Computed values

GaInMg<sub>14</sub> (space group P4/mmm, no. 123), neutral N at an interstitial site, 64-atom cell, μ<sub>i</sub> = μ<sub>i</sub>(pure element) by PBEsol => formation enthalpy -1.40 eV
Ni<sub>2</sub>O<sub>4</sub>Si spinel, Pd-on-Ni substitution, 1 out of 8 by r2SCAN => substitution energy E<sub>sub</sub> 2.77 eV
Mg<sub>4</sub>Pd<sub>5</sub>Sn<sub>6</sub> (space group Cm, no. 8), Pb-on-Mg substitution (site 3 of 4), 1 out of 12 by r2SCAN => a-axis length 7.781 Å, lattice constant b 4.489 Å, unit cell dimension c 18.52 Å, average nearest-neighbor distance at the 4-coordinate dopant site 2.767 Å, per-atom volume change ΔV/V<sub>0</sub> 0.980 %
BiCaIn<sub>2</sub> (space group P4/mmm, no. 123), neutral antisite In on the Bi sublattice, 32-atom cell, μ<sub>i</sub> = μ<sub>i</sub>(pure element) by r2SCAN (remark: doubtful) => formation enthalpy 0.32 eV
(11-20)-oriented C<sub>2</sub>InSnY<sub>4</sub> surface (space group P-6m2, no. 187), 7.1 Å thick layer by vdW-DF2 (remark: doubtful: it includes the strain energy of another functional's geometry) => surface energy per unit area 1.11 J/m2
(0001)-oriented AgSSeY surface (space group R-3m, no. 166), 10.9 Å thick layer by r2SCAN+D3(BJ) => valence band maximum below the vacuum level 6.45 eV
Al<sub>3</sub>Nb<sub>2</sub>Zn (space group P6<sub>3</sub>/mmc, no. 194) by MS1 => near-Fermi-level density of states (DOS, window half-width ≈ 0.4 eV) 0.373 states/eV per atom
Cd<sub>5</sub>STe<sub>4</sub> (space group Cm, no. 8), Se-on-Te substitution (site 4 of 4), 1 out of 12 by GW (G0W0 from r2SCAN) => calculated widest band gap in the vicinity of the Fermi level 1.273 eV, calculated energy gap between occupied and unoccupied states 1.273 eV
Si<sub>2</sub>Ti<sub>2</sub>W, slab model of the (101) surface, around 11 Å in thickness, indices relative to the ordered structure's axes by PBEsol => near-Fermi-level density of states (DOS, window half-width ≈ 0.2 eV) 0.563 states/eV per atom
(11-20)-oriented C<sub>2</sub>SeSnZr<sub>4</sub> surface (space group P-6m2, no. 187), 5.1 Å thick layer by HSE03 (remark: doubtful: it includes the strain energy of another functional's geometry) => surface energy per unit area 2.02 J/m2
MgNbTi<sub>2</sub> (space group P4/mmm, no. 123) by PBEsol (remark: without LO-TO splitting) => ω<sub>max</sub>(Γ) 279 cm⁻¹
As<sub>2</sub>Ni<sub>4</sub>Yb (space group P4<sub>2</sub>/mnm, no. 136) by PBEsol => volume 13.5 Å3/atom
open-framework Si (Si24) (space group Cmcm), Ag substituting for Si (site 1 of 3), 2.78% Ag by TASK => highest spin moment of any atom 0.105 μB
Mo<sub>2</sub>O<sub>8</sub>Zr (space group P-3m1, no. 164), Pd-on-Mo substitution, with 16.7% palladium by rev-vdW-DF2 (remark: doubtful: it relaxed to a cell whose proportions differ from the given one's by over 8%) => calculated widest band gap in the vicinity of the Fermi level 1.708 eV, calculated energy gap between occupied and unoccupied states 0.717 eV
Cu<sub>2</sub>NiPd<sub>4</sub> (space group C2/m, no. 12) by LDA => near-Fermi-level density of states (DOS, window half-width ≈ 0.4 eV) 1.309 states/eV per atom, spin polarization near the Fermi level -22.00 %, highest spin moment of any atom 0.557 μB
(100)-oriented AcAsOZn surface (space group P4/nmm, no. 129), 8.3 Å thick layer by TASK => valence band maximum below the vacuum level 3.49 eV